Computed values

## HfNb$_{3}$CN$_{2}$ (#5), B$_{C}$, on 1 of 5 sublattice sites
SG4 results
DOS within ~0.4 eV of E$_{F}$: 0.403 states/eV per atom

## Hf5Se4 (I4/m)
PET-MAD-S 1.6 (machine-learned potential) results
remark: without LO-TO splitting
highest-frequency Γ mode without LO–TO splitting: 206 1/cm

## NbMnCoGa (F-43m)
MACE-MPA-0 (machine-learned potential) results
atomic volume: 13.5 Å^3/atom

## Y2Sc4InGaC2 (I4/mmm)
GGA-PBEsol results
remark: doubtful: differences from other cells or methods may come from unequal k-meshes, smearings or other settings
K$_{0}$: 98 GPa

## Ti$_{4}$IrAu (110) surface (#123), 4.3 Å thick
mTASK results
DOS within ~0.2 eV of E$_{F}$: 1.076 states/eV per atom

## wurtzite CdTe (P63mc)
PET-OMAD-S (machine-learned potential) results
elastic stiffness c44: 11.52 GPa
VRH Poisson's ratio: 0.354
longitudinal sound velocity v$_{l}$ (polycrystalline): 3.153 km s⁻¹
isotropic aggregate V$_{S}$: 1.498 km s⁻¹
θ$_{D}$ from elastic constants: 154.4 K
measured: CdTe (sphalerite, F-43m): Debye temperature 163 K (0 K); CdTe (zincblende, F-43m): Poisson's ratio 0.41, longitudinal speed of sound 3.4 km/s (300 K), transverse speed of sound 1.7 km/s (300 K)

## CoNi2Au6Ga6 (R3)
PET-OMat-S (machine-learned potential) results
isotropic aggregate V$_{S}$: 1.132 km s⁻¹
θ$_{D}$ from elastic constants: 148.5 K

## ordered K$_{0.5}$Na$_{0.5}$RuO$_{3}$ (#15)
HISS results
remark: not the ground state
calculated largest gap near E$_{F}$: 3.299 eV
calculated HOMO-LUMO gap: 3.299 eV
highest spin magnetic moment among all atomic sites: 0.503 Bohr magnetons